Q: What does RPBE+D3 give for Mg₃Zn₂CdTe₆ (space group P31m, no. 157)?
A: The computed bandgap energy is 1.47 eV.

Task: estimate the PBE result for Y_{Zr} in HfZr (space group P-6m2, no. 187) (1 out of 18).
Answer: unit-cell edge length a 3.227 angstrom, lattice parameter c 5.131 angstrom, doped-site bond distance d_avg, averaged over the 12 nearest neighbours 3.238 angstrom and per-atom volume change ΔV/V0 0.718 %

Q: What does SevenNet-l3i5 (machine-learned potential) give for Zr4CN3 (space group C2/m)?
A: The VRH shear modulus G is 123.1 GPa, the Young's modulus (Voigt–Reuss–Hill average) is 315.7 GPa and the Poisson's ratio (Voigt–Reuss–Hill average) is 0.282.

Task: estimate the r2SCAN+D3(BJ) result for Se substituting for Sb (site 1 of 3) in BiSbTe2 (space group P3m1) (1 in 9) (remark: doubtful: it includes the strain energy of another functional's geometry).
Answer: substitution energy E_sub 0.04 eV

Task: estimate the SevenNet-0 (machine-learned potential) result for the (0001) facet of hcp Au (d_slab = 17.1 Å).
Answer: surface energy 0.69 J m⁻²
In experiments on Au (Fm-3m), the mean surface energy is 1.4 J/m² (solid-vapor).

Task: estimate the PBE result for Co3Tc (space group Pm-3m).
Answer: direction-averaged Drude plasma frequency 5.479 eV, direction-averaged resistivity scaling figure of merit (ρ0λ) 5.429 10⁻¹⁶ Ω m², alloy formation energy referenced to the Fm-3m phases of technetium and cobalt 74.14 meV atom⁻¹, Poisson's ratio (Voigt–Reuss–Hill average) 0.273, longitudinal acoustic velocity (polycrystalline average) 6.566 km s⁻¹ and transverse wave speed cT in a polycrystalline solid 3.667 km s⁻¹

Task: estimate the HSE06@PBE result for a 2D form of Sb₂Se₃ (space group Pnma, no. 62) (2 ML).
Answer: electron affinity χ 4.04 eV
When Sb2Se3 (Pnma) is measured, the electron affinity is 4.15 eV.

Task: estimate the HSE06@PBE result for the (100) facet of stishovite (SiO₂) (space group P4₂/mnm, no. 136) (d_slab = 6.3 Å).
Answer: electron affinity χ 3.48 eV
Experiment gives SiO2 (amorphous) an electron affinity of 0.9 eV (300 K, approximate).

Task: estimate the LDA result for Cd₄Te₃Se (space group P-43m, no. 215).
Answer: computed bandgap energy 0.47 eV

Task: estimate the PBE result for a neutral Cu interstitial in ScIn4AlN6 (space group Cm) (36-atom cell, from the pure elements).
Answer: formation enthalpy 2.92 eV

Q: What does PBEsol give for SnS2 (space group Fd-3m)?
A: The unit-cell edge length a is 10.35 angstrom, the density is 4.376 g/cm3, the ⟨dNN⟩ is 2.572 angstrom and the minimum interatomic distance is 2.572 angstrom.
Measurements on SnS2 (hexagonal, P-3m1) find a density of 4.51 g/cm³.

Q: What does MACE-MPA-0 (machine-learned potential) give for neutral Hᵢ in HfZrTiGeO₈ (space group I-4, no. 82) (24-atom cell, μi = μi(pure element))?
A: The formation enthalpy is 0.24 eV.

Q: What does WC give for Cd₄Zn₂Te₃S₃ (space group C2, no. 5)?
A: The direction-averaged hole mass mh (harmonic mean) is 0.178 m₀.

Q: What does PBEsol give for Ga_{Pt} in orthorhombic PtSi (space group Pnma, no. 62) (1 out of 16)?
A: The density of states N(E) averaged over approximately EF ± 0.4 eV is 0.282 states/eV per atom.

Q: What does PET-OMAD-S+D3(BJ) (machine-learned potential) give for a sheet of Zr2Sn2S5Se3 (space group Pm) (1 layer)?
A: The energy of cleavage is 0.58 J m⁻².

Q: What does LDA give for InVO₄ (space group Cmcm, no. 63) (remark: doubtful: it includes the strain energy of another functional's geometry)?
A: The E_f is -2.33 eV/atom.

Task: estimate the PBE+D3(BJ) result for a sheet of TiSSe (space group P3m1) (3 layers).
Answer: ⟨dNN⟩ 2.451 angstrom, thickness excluding van der Waals radii 14.55 angstrom and mean spacing of neighbouring layers 5.777 angstrom

Task: estimate the PBE result for neutral Cdᵢ in CdZnSSe (space group Pmm2, no. 25) (supercell of 32 atoms).
Answer: maximum displacement of a host atom from its unrelaxed position 0.301 angstrom

Task: estimate the PBE result for Y₂ScInN₄ (space group R-3m, no. 166).
Answer: computed bandgap energy 0.82 eV

Q: What does PBE give for CuInSn₂O₆ (space group R3, no. 146)?
A: The unit-cell edge length a is 5.472 angstrom and the lattice parameter c is 14.99 angstrom.

Task: estimate the PBE result for a (110)-cut slab of AlAs (approx. thickness 14 Å, N instead of the outermost As).
Answer: work function Φ 4.64 eV

Q: What does MS2 give for a 2D form of BiSbSTe₂ (space group R3m, no. 160) (1L nanosheet) (remark: doubtful: it includes the strain energy of another functional's geometry)?
A: The E_f is -0.14 eV/atom.

Q: What does PBE give for Ta_{Zr} in AlB2-type ZrB₂ (space group P6/mmm, no. 191) (1 out of 8)?
A: The substitution energy E_sub is 0.94 eV.

Task: estimate the LDA result for Sb substituting for Sn in alpha-SnO (space group P4/nmm) (25% Sb).
Answer: density of states N(E) averaged over approximately EF ± 0.4 eV 0.203 states/eV per atom